DFT results

compound & space group & system & method & remark & result \\
\hline
Zr₃CoGe₂ (zirconium cobalt germanide) & Pnma, no. 62 & (100) surface, 10.6 Å slab & DFT-LDA & - & DOS near EF (about ±0.2 eV) 0.736 states/eV per atom \\
W5Ag3 & Immm & (100) surface, 8.3 Å film & MS1 & - & DOS near EF (about ±0.2 eV) 0.814 states/eV per atom \\
Y-Cu-Zn compound Y₃Cu₂Zn₄ & - & (001) surface slab, film thickness ~8 Å, plane indexed on the ordered lattice, Lu replacing the outermost Y atoms & HSE12s & - & DOS near EF (about ±0.2 eV) 0.793 states/eV per atom \\
YCu₂Si₂ (yttrium copper silicide) & I4/mmm, no. 139 & (100) surface, 3.9 Å slab & r2SCAN meta-GGA & - & DOS near EF (about ±0.2 eV) 0.333 states/eV per atom \\
Sn₄SbAs₂(101) surface & I4̄2m, no. 121 & 10.5 Å slab & HSE12s & - & DOS near EF (about ±0.2 eV) 0.478 states/eV per atom \\
TiIrGe & P-6m2 & (11-20) surface, 8.5 Å film & optB88-vdW & - & DOS near EF (about ±0.2 eV) 1.004 states/eV per atom \\
La-Rh-Co compound La₆RhCo₂ & P3̄1m, no. 162 & - & r2SCAN meta-GGA & - & DOS near EF (about ±0.2 eV) 0.872 states/eV per atom \\
WRu₂Si (tungsten ruthenium silicide) & - & (110) surface slab, film thickness ~8 Å, plane indexed on the ordered lattice, Co replacing the outermost Ru atoms & r2SCAN meta-GGA & - & DOS near EF (about ±0.2 eV) 0.650 states/eV per atom \\
SrNiAl2 & R3m & (11-20) surface, 4.2 Å film & vdW-DF3-opt1 & doubtful & DOS near EF (about ±0.2 eV) 0.893 states/eV per atom \\
Ru-Co compound Ru₂Co & P6̄m2, no. 187 & (112̄0) surface, 4.0 Å slab & DFT (PBEsol) & - & DOS near EF (about ±0.2 eV) 1.369 states/eV per atom; DOS spin polarization near EF 7.30 %; largest atomic spin magnetic moment 1.635 Bohr magnetons \\
Ba₂NiP (barium nickel phosphide) & R3m, no. 160 & (112̄0) surface, 6.1 Å slab & r2SCAN meta-GGA & - & DOS near EF (about ±0.2 eV) 0.617 states/eV per atom \\
V-Pt compound V₁₁Pt & Immm, no. 71 & (001) surface, 6.2 Å slab & r2SCAN meta-GGA & - & DOS near EF (about ±0.2 eV) 1.404 states/eV per atom \\
ZrTaC2 & P4/nmm & (100) surface, 6.4 Å film & DFT (PBEsol) & doubtful & DOS near EF (about ±0.2 eV) 0.495 states/eV per atom \\
Ti3Ga & - & (111) film, about 9 Å thick, with Al for the outermost Ga & optB86b-vdW+SOC & - & DOS near EF (about ±0.2 eV) 1.167 states/eV per atom; largest atomic spin magnetic moment 0.435 Bohr magnetons; max. abs. orbital moment on a single atom 0.006 Bohr magnetons \\
Sc-Au-Ag compound ScAuAg & - & (100) surface slab, approx. thickness 9 Å, Cu instead of the outermost Ag & r2SCAN meta-GGA & - & DOS near EF (about ±0.2 eV) 0.508 states/eV per atom \\
AuInSn & F-43m & (110) surface, 9.3 Å film & SCAN+rVV10 & - & DOS near EF (about ±0.2 eV) 0.285 states/eV per atom \\
W-Rh-Cu compound WRh₂Cu & I4/mmm, no. 139 & (100) surface, 7.7 Å slab & r2SCAN meta-GGA & - & DOS near EF (about ±0.2 eV) 0.984 states/eV per atom \\
Sr-Zn-In compound Sr₃ZnIn & Cmcm, no. 63 & (001) surface, 8.5 Å slab & HSE06 hybrid DFT & - & DOS near EF (about ±0.2 eV) 0.657 states/eV per atom \\
Pt-Zn-Ga compound Pt₅Zn₄Ga & P4/mmm, no. 123 & (101) surface, 8.4 Å slab & r2SCAN meta-GGA & doubtful: the cells may differ in a second way, such as a distortion that only some of them made, so their differences needn't come from the stated change & DOS near EF (about ±0.2 eV) 0.274 states/eV per atom \\
Tm-Tl compound TmTl & - & (110) surface slab, approx. thickness 11 Å, Zn instead of the outermost Tl & DFT (PBEsol) & - & DOS near EF (about ±0.2 eV) 4.846 states/eV per atom; DOS spin polarization near EF -90.07 %; largest atomic spin magnetic moment 1.252 Bohr magnetons \\
YScAgCu & P4mm & (110) surface, 11.9 Å film & DFT (PBEsol) & - & DOS near EF (about ±0.2 eV) 0.798 states/eV per atom \\
LaYPt2 & Amm2 & (010) surface, 11.5 Å film & r2SCAN meta-GGA & - & DOS near EF (about ±0.2 eV) 0.737 states/eV per atom \\
Sc-Ru-Au compound Sc₅Ru₄Au & P4/mmm, no. 123 & (110) surface, 6.8 Å slab & r2SCAN+SOC & - & DOS near EF (about ±0.2 eV) 0.926 states/eV per atom \\
Ti-Nb-Mo compound Ti₂Nb₅Mo & I4/mmm, no. 139 & (100) surface, 11.4 Å slab & rev-vdW-DF2 & - & DOS near EF (about ±0.2 eV) 1.556 states/eV per atom \\
Y-Fe-Sn compound Y₆FeSn₂ & P6̄2m, no. 189 & (101̄0) surface, 13.9 Å slab & DFT (PBEsol) & - & DOS near EF (about ±0.2 eV) 1.008 states/eV per atom; DOS spin polarization near EF 1.78 %; largest atomic spin magnetic moment 1.228 Bohr magnetons \\
TiNiSi & P-62m & (10-10) surface, 10.5 Å film & HSE06 hybrid DFT & - & DOS near EF (about ±0.2 eV) 0.365 states/eV per atom \\
Nb-Au-Al compound NbAuAl & I4mm, no. 107 & (100) surface, 8.9 Å slab & HSE06 hybrid DFT & - & DOS near EF (about ±0.2 eV) 0.247 states/eV per atom \\
PtPd₂Te₆ (platinum palladium telluride) & R3̄, no. 148 & (101̄1) surface, 11.3 Å slab & DFT-LDA & - & DOS near EF (about ±0.2 eV) 0.443 states/eV per atom \\
La3AuGa3Ge2 & P-62m & (10-10) surface, 6.3 Å film & r2SCAN meta-GGA & - & DOS near EF (about ±0.2 eV) 0.332 states/eV per atom \\
Sc-Ga compound Sc₃Ga & P6₃/mmc, no. 194 & (0001) surface, 9.8 Å slab & DFT (PBEsol) & - & DOS near EF (about ±0.2 eV) 1.613 states/eV per atom \\
SrCuMnSe₃ (strontium copper manganese selenide) & P2₁/m, no. 11 & (010) surface, 5.9 Å slab & HSE06 hybrid DFT & - & DOS near EF (about ±0.2 eV) 0.138 states/eV per atom; DOS spin polarization near EF 100 %; largest atomic spin magnetic moment 4.185 Bohr magnetons \\
Hf-Ti-Sn compound HfTi₆Sn₄ & R3̄m, no. 166 & (101̄1) surface, 4.8 Å slab & HSE06 hybrid DFT & - & DOS near EF (about ±0.2 eV) 0.363 states/eV per atom \\